HSE06 run on Li₂TeO₃ (space group P-1, No. 2) finished: theoretical band gap = 4.62 eV
HSE06 run on CaC₂O₄ (space group C2/m, No. 12) finished: theoretical band gap = 4.94 eV